## gaseous Si(OH)3(cyclo[NCHCHCHCH])
ωB97X-D3(BJ) results
net dipole moment: 1.77 D